First-principles data

C-type scandium(III) oxide, migration of the Pt interstitial, path: the lowest for long-range travel, charge +2 | HSE06 (remark: a rival form or path lies close; not checked against measurements) | volume of migration, defined as +∂Em/∂p: 6.0 Å^3 | rate of change of the diffusion barrier with equibiaxial tensile strain in the (001) plane, lowest value over orientations: -160 meV/% | strain derivative of the migration barrier for biaxial strain in the (001) plane (tensile positive), maximum over orientations: -32 meV/% | minimum strain derivative of the migration barrier over orientations, uniaxial stress along [110] (tensile strain positive): -111 meV/% | largest (most positive) strain coefficient of the migration energy among orientations, under uniaxial tension along [110]: 81 meV/%
hexagonal La2O3 (space group P-3m1), Pd migration by the interstitial mechanism, path: the lowest for long-range travel within one plane, charge +2 | r²SCAN (remark: a rival form or path lies close; not checked against measurements) | volume of migration, defined as +∂Em/∂p: 7.4 Å^3 | dE_m/dε for in-plane biaxial strain, (001) plane (ε > 0 in tension): 62 meV/% | minimum strain derivative of the migration barrier over orientations, uniaxial stress along [100] (tensile strain positive): -21 meV/% | largest (most positive) strain coefficient of the migration energy among orientations, under uniaxial tension along [100]: 44 meV/%
cubic boron nitride, migration of the Mn interstitial, path: the lowest for long-range travel, charge +2 | r²SCAN (remark: a change of spin could lower the barrier; a rival form or path lies close; not checked against measurements) | volume of migration, defined as +∂Em/∂p: 1.7 Å^3 | rate of change of the diffusion barrier with equibiaxial tensile strain in the (001) plane, lowest value over orientations: -89 meV/% | strain derivative of the migration barrier for biaxial strain in the (001) plane (tensile positive), maximum over orientations: -16 meV/% | minimum strain derivative of the migration barrier over orientations, uniaxial stress along [110] (tensile strain positive): -180 meV/% | largest (most positive) strain coefficient of the migration energy among orientations, under uniaxial tension along [110]: 164 meV/%
rhombohedral perovskite lanthanum aluminum oxide, migration of the Ga interstitial, path: the lowest for long-range travel along one line, charge +3 | HSE06 (remark: rough, as the host's stress is far from linear; a rival form or path lies close; not checked against measurements) | volume of migration, defined as +∂Em/∂p: 5.6 Å^3 | dE_m/dε for in-plane biaxial strain, (001) plane (ε > 0 in tension): -258 meV/% | minimum strain derivative of the migration barrier over orientations, uniaxial stress along [100] (tensile strain positive): -302 meV/% | largest (most positive) strain coefficient of the migration energy among orientations, under uniaxial tension along [100]: 122 meV/%
rock salt magnesia, migration of the Au interstitial, path: the lowest for long-range travel, charge -1 | HSE06 (remark: a rival form or path lies close; not checked against measurements) | volume of migration, defined as +∂Em/∂p: 1.3 Å^3 | rate of change of the diffusion barrier with equibiaxial tensile strain in the (001) plane, lowest value over orientations: -306 meV/% | strain derivative of the migration barrier for biaxial strain in the (001) plane (tensile positive), maximum over orientations: 152 meV/% | minimum strain derivative of the migration barrier over orientations, uniaxial stress along [110] (tensile strain positive): -189 meV/% | largest (most positive) strain coefficient of the migration energy among orientations, under uniaxial tension along [110]: 78 meV/%
monoclinic zirconium oxide (space group P21/c, no. 14), migration of the Ta interstitial, path: the lowest for long-range travel along one line, charge +2 | r²SCAN (remark: a rival form or path lies close; not checked against measurements) | volume of migration, defined as +∂Em/∂p: -0.1 Å^3
α-quartz germanium oxide, migration of the Co interstitial, path: the lowest for long-range travel along one line, charge +2 | PBEsol (remark: a rival form or path lies close; not checked against measurements) | volume of migration, defined as +∂Em/∂p: -2.6 Å^3
cubic yttrium(III) oxide (space group Ia-3, no. 206), migration of the Fe interstitial, path: the lowest for long-range travel, charge 0 | HSE06 (remark: a rival form or path lies close; not checked against measurements) | volume of migration, defined as +∂Em/∂p: 1.5 Å^3
wurtzite zinc(II) oxide (space group P63mc, no. 186), migration of the Pd interstitial, path: the lowest for long-range travel, charge 0 | HSE06 (remark: a rival form or path lies close; not checked against measurements) | volume of migration, defined as +∂Em/∂p: 0.2 Å^3 | dE_m/dε for in-plane biaxial strain, (001) plane (ε > 0 in tension): -5 meV/% | minimum strain derivative of the migration barrier over orientations, uniaxial stress along [100] (tensile strain positive): -7 meV/% | largest (most positive) strain coefficient of the migration energy among orientations, under uniaxial tension along [100]: 3 meV/%
face-centered cubic elemental silver, vacancy-mediated Cr diffusion on the Ag sublattice, path: the lowest for long-range travel | RPBE (remark: a rival form or path lies close; the same calculation in PBEsol missed its lab check) | volume of migration, defined as +∂Em/∂p: 3.3 Å^3 | rate of change of the diffusion barrier with equibiaxial tensile strain in the (111) plane, lowest value over orientations: -25 meV/% | strain derivative of the migration barrier for biaxial strain in the (111) plane (tensile positive), maximum over orientations: -11 meV/% | minimum strain derivative of the migration barrier over orientations, uniaxial stress along [100] (tensile strain positive): -45 meV/% | largest (most positive) strain coefficient of the migration energy among orientations, under uniaxial tension along [100]: 19 meV/%
zinc blende ZnS, vacancy-mediated Ti diffusion on the Zn sublattice, path: the lowest for long-range travel, charge 0 | HSE06 (remark: a rival form or path lies close; not checked against measurements) | volume of migration, defined as +∂Em/∂p: 4.8 Å^3 | rate of change of the diffusion barrier with equibiaxial tensile strain in the (001) plane, lowest value over orientations: -45 meV/% | strain derivative of the migration barrier for biaxial strain in the (001) plane (tensile positive), maximum over orientations: 35 meV/% | minimum strain derivative of the migration barrier over orientations, uniaxial stress along [110] (tensile strain positive): -23 meV/% | largest (most positive) strain coefficient of the migration energy among orientations, under uniaxial tension along [110]: 43 meV/%